Calculated properties

[r2SCAN+rVV10] monoclinic GaNaSeTe (Cc, monoclinic): unsigned quadrupole coupling constant (QCC) of Ga = 15.6 MHz, max. NQR freq. (Ga) = 7.92 MHz, tellurium electric field gradient (V_zz) = -34.2 ×10²¹ V/m², η_Q(Te) = 0.90, selenium electric field gradient (V_zz) = -22.3 ×10²¹ V/m², η_Q(Se) = 0.81
[r²SCAN] orthorhombic Al₂Ga₉Y₃ (Immm, orthorhombic): closest Ga–Ga contact distance = 2.50 Å, shortest Ga–Al bond length = 2.62 Å, shortest Y–Ga bond length = 3.08 Å
[r²SCAN] tetragonal LaScZn₂ (P4/mmm, tetragonal): reflectance (λ = 450 nm) = 62 %, reflectance (λ = 550 nm) = 55 %, reflectance (λ = 633 nm) = 54 %, reflectance (λ = 650 nm) = 54 %
[HSE] CmTlPo2 (R-3m): theoretical electronic band gap = 0.91 eV
[r2SCAN+rVV10] Ag5InCl12 (P-1): volume = 24.1 Å^3/atom
[r²SCAN] tetragonal CuGeNbSi (P4/nmm, tetragonal): ε′(633 nm) = 16, ε_2 at 633 nm = 31
[HSE] orthorhombic Cu₂GeSeTe₂ (Cmc2₁, orthorhombic): theoretical electronic band gap = 0.43 eV
[HSE] monoclinic Br₆Hg₃Te₂U (C2/m, monoclinic): highest U on-site moment magnitude within atom-centered spheres = 1.93 Bohr magnetons
[r2SCAN+rVV10] triclinic C₂₄H₂₆N₄ (P1̄, triclinic): C11 = 15.4 GPa, C12 = 8.0 GPa, C13 = 8.3 GPa, C22 = 35.2 GPa, C23 = 7.4 GPa, C33 = 18.2 GPa
[r²SCAN] monoclinic CsLiSO₃·2H₂O (Cm, monoclinic): m* of holes at 2° from the c-axis = 1.8 m0, hole mass 2° off the bc-plane normal = 26 m0, effective mass of holes in the b direction = 44 m0
[r2SCAN+rVV10] Cs2Ge2S5 (C2/c): shortest Ge–S bond length = 2.12 Å, shortest Cs–S bond length = 3.41 Å
[r²SCAN] monoclinic BiLi₄O₆Sc (C2, monoclinic): ΔE_hull = 20 meV/atom, cohesive energy E_c = 4.65 eV/atom, crystallographic density D_x = 5.12 g/cc, ΔE_f with SOC = -2.141 eV/atom
[r²SCAN] tetragonal Al₁₆Ni₃Sc₄ (P4/mmm, tetragonal): shortest Ni–Al bond length = 2.31 Å, closest Al–Al contact distance = 2.63 Å, shortest Sc–Al bond length = 2.91 Å
[r²SCAN] tetragonal Ge₂IrMnSr (I4̄m2, tetragonal): Drude plasma energy ħΩ_p = 2.13 eV, Fermi velocity v_F (rms) = 3.00 ×10⁵ m/s, ρ_0 × λ = 34.9 ×10⁻¹⁶ Ω m², smallest intraband plasma frequency = 1.32 eV, maximum plasma frequency = 2.44 eV, resistivity–mean free path product along the best axis = 26.7 ×10⁻¹⁶ Ω m²
[r²SCAN] Sc3Hf4Zr (Pmm2): ε′(633 nm) = 3.8, ε_2 at 633 nm = 22
[HSE] monoclinic Cl₆FrRe (C2/c, monoclinic): theoretical lowest direct bandgap = 0.94 eV